With HSE06, we obtain for the (110) surface of Co5GaAl4 (space group P4/mmm) (4.0 Å film) a magnetization M of 0.82 Bohr magnetons per atom.
With PBEsol, we obtain for the (0001) surface of Fe3Ni (space group R-3m) (6.5 Å film) a magnetization M of 2.17 Bohr magnetons per atom.